First-principles data

DFT-r2SCAN gives the (10-11) surface of Y3Ni3Ir (R-3) (no spin) (remark: perhaps lowered by a distortion) a surface energy per unit area of 1.31 J/m2. DFT-r2SCAN predicts that Y₂Ir₃Al₉ (Cmcm) has a modulus of elasticity in shear of 91 GPa and a Young's modulus of 226 GPa. DFT-r2SCAN predicts that the Be₅Se₃F₁₀(011̄5) surface (R3̄) has a surface energy per unit area of 0.48 J/m2. DFT-r2SCAN predicts that the TaW₄(107) surface (I4/mmm) has a work function φ of 4.56 eV.